Calculations on the point defect Mo_i in hexagonal GaN (charge +2, spin 1, about Cs symmetry, nucleus: Ga with 4 N at 1.83 to 2.06 Å and 1 Mo at 2.43 Å, 2.43 Å from the atom with the most spin, mean of 2 alike) with DD-PBE0 on HSE06 geometries yield a quadrupole coupling eQVzz/h of ⁶⁹Ga of -59.9 MHz and a net spin on the atom (in its Voronoi cell) of 0.025 electrons.